DFT results

When a V_Cu[0] center in tetragonal CuIn₃P₂Te₂ in P4̄m2 is calculated with r²SCAN, the ΔM_tot per vacancy is 0.00 Bohr magnetons.

We ran r²SCAN on orthorhombic Ca₂AuZn intermetallic in Amm2 and found that its cell volume per atom is 25.6 Å^3/atom.

When tetragonal rubidium calcium chloride (Rb₂CaCl₄) in I4/mmm is calculated with r²SCAN, the G-modulus is 10 GPa and the Young modulus is 25 GPa.

When a (001)-oriented surface of tetragonal titanium tantalum carbide (Ti₄TaC₄) in I4/m is calculated with RPBE, the RPBE ΔE_ads(*N) is -2.69 eV.

We ran r²SCAN on cubic ScCu₄Sn intermetallic in F4̄3m and found that its volumetric mass density is 7.97 g/cm³, its energy relative to competing phases is 97 meV per atom, its atomization energy per atom is 4.01 eV per atom and its electronic density of states at the Fermi level N(EF) is 0.64 per eV per atom.

We ran r2SCAN+U on orthorhombic bismuth niobium molybdenum oxide (BiNb₈Mo₇O₃₂) in Fmmm and found that its cell volume per atom is 12.2 Å^3/atom.

We ran r²SCAN on cubic niobium chromium nitride (Nb₃Cr₃N) in Fd3̄m and found that its G-modulus is 119 GPa and its Young modulus is 301 GPa.

We ran r²SCAN on hexagonal scandium zinc nitride (Sc₂ZnN) in P6₃/mmc and found that its volumetric mass density is 4.46 g/cm³, its energy relative to competing phases is 165 meV per atom, its atomization energy per atom is 4.71 eV per atom and its electronic density of states at the Fermi level N(EF) is 0.60 per eV per atom.

We ran r2SCAN0 on monoclinic barium strontium chromium oxide (Ba₂₄Sr₁₁CrO₃₆) in Pm (remark: the magnetic order is undecided) and found that its magnetic moment is 0.06 μB per atom.

When a (0001)-oriented trigonal CaSnTeO₆ surface in P312 is calculated with r²SCAN, the VBM depth below vacuum is 5.63 eV.

When orthorhombic manganese antimonide (Mn₁₁Sb₈) in Pmn2₁ is calculated with r²SCAN, the volumetric mass density is 6.86 g/cm³, the energy relative to competing phases is 177 meV per atom, the atomization energy per atom is 2.97 eV per atom and the electronic density of states at the Fermi level N(EF) is 0.44 per eV per atom.

We ran r2SCAN+rVV10 on orthorhombic Zn(H₂PO₂)₂ (zinc hypophosphite) in Pmma and found that its bulk modulus K is 33 GPa.

We ran r²SCAN on La3MgAl2 in P-3m1 and found that its volumetric mass density is 4.75 g/cm³, its energy relative to competing phases is 43 meV per atom, its atomization energy per atom is 3.76 eV per atom and its electronic density of states at the Fermi level N(EF) is 0.59 per eV per atom.

When a (110)-oriented surface of cubic scandium thallium boride (Sc₃TlB) in Pm3̄m is calculated with PBEsol, the E_vac − EF is 2.92 eV.

When Ba3Ta4O12 in P4/mmm is calculated with r²SCAN, the calculated electronic band gap is 0.00 eV.

When triclinic SiTeS in P1̄ is calculated with r2SCAN+rVV10, the magnetic moment is 0.00 μB per atom.